Simulation summary

According to r2SCAN, MoWS2Se2 (space group Pm) (-1% (001) biaxial strain) has a me* of 0.54 m_e.
According to PBEsol+D3(BJ), cubic perovskite KMgF3 (space group Pm-3m) has a me* of 0.51 m_e.
According to PBE, TaGaC2 (space group P63mc) has a me* of 0.62 m_e.
According to PBE, β-TaNO (uniaxial [100] strain of +1.5%) has a me* of 0.94 m_e.
At the PBE level, MoWO6 (space group P4mm) (remark: doubtful: the gap is so narrow that the bands may be inverted) shows a me* of 0.23 m_e.
At the PBEsol level, SnAg2BaS4 (space group I222) (+0.5% (001) biaxial strain) (remark: doubtful: the gap is so narrow that the bands may be inverted) shows a me* of 0.30 m_e.
At the PBEsol level, VPO5 (space group C2/m) (strained +3% in shear between [010] and [100]) (remark: doubtful) shows a me* of 3.73 m_e.
At the PBE level, Fe2H3P3O9 (space group P63/m) (remark: not the ground state) shows a me* of 3.17 m_e.
At the PBE level, WNbCsO6 (space group Imma) shows a me* of 0.75 m_e.
At the vdW-DF-cx level, VPb3PO8 (space group R3m) shows a me* of 1.03 m_e.
At the GFN1-xTB (tight binding) level, 24R-SiC (+3% (0001) biaxial strain, out-of-plane dimension fixed) shows a me* of 0.60 m_e. When unstrained SiC (α, P63mc) is measured, the electron mass is 0.6 m_e (averaged effective mass).
According to r2SCAN, Cs6OCl4 (space group R-3c) (uniaxial [0001] strain of +1%) has a me* of 0.42 m_e.
According to PBE+D3, GeSiN2O (space group Cm) has a me* of 0.46 m_e.
At the PBE+D3(BJ) level, ScBiSe2Te (space group R3m) shows a me* of 1.08 m_e.
According to mBJ, Li2HfO3 (space group C2/c) has a me* of 0.88 m_e.
At the revPBE level, GeSiO4 (space group I-4) shows a me* of 0.59 m_e.
At the PBEsol level, Pb2ZrTiO6 (space group I4/m) (remark: doubtful) shows a me* of 0.79 m_e.
At the mBJ level, SnGeO4 (space group Pmn21) (uniaxial [100] strain of +2%) shows a me* of 0.26 m_e.
According to PBE, CsCl-type NaI has a me* of 0.25 m_e.
At the LDA level, a 2D sheet of SnPbO2 (under an in-plane biaxial strain of +1.6%) shows a me* of 0.53 m_e.
At the LDA level, SnPbP2 (space group R3m) shows a me* of 0.37 m_e.
At the LDA level, SnCdO2 (space group P4mm) shows a me* of 0.32 m_e.
At the PBEsol+D3 level, Ga4In4SSe7 (space group P3m1) (+1.5% (0001) biaxial strain) (remark: doubtful: the gap is so narrow that the bands may be inverted) shows a me* of 0.08 m_e.
According to PBEsol, Al5P3As2 (space group R3m) has a me* of 0.32 m_e.